First-principles data

[r²SCAN+rVV10] N in place of O at the 180° domain wall on (100) in polar orthorhombic (Pca21) HfO2, with the tetragonal pattern reversed and the polar layers in register, charge -1, defect at (0.25, 0.75, 0.25) of the non-polar parent's cell, 3-fold O site, one defect per 51 Å² of wall: shortest bond distance around N at the energetically preferred domain-wall site = 2.00 angstrom, Bader charge of N at its most stable site at the domain wall = -1.72 e, shortest bond length of N in the energetically favored domain = 2.00 angstrom, net Bader charge of N in the lower-energy domain = -1.70 e
[r²SCAN+rVV10] N substituting for O at the 180° domain wall on (010) in ferroelectric orthorhombic (Pca2_1) Hf₀.₅Zr₀.₅O₂, with the tetragonal pattern reversed and the polar layers in register, which is locally Pbca, cations ordered in planes that alternate along c, charge -1, defect at (0.25, 0.25, 0.25) of the non-polar parent's cell, 4-fold O site, one defect per 53 Å² of wall: shortest bond distance around N at the energetically preferred domain-wall site = 2.10 angstrom, Bader charge of N at its most stable site at the domain wall = -1.70 e, shortest bond length of N in the energetically favored domain = 2.09 angstrom, net Bader charge of N in the lower-energy domain = -1.70 e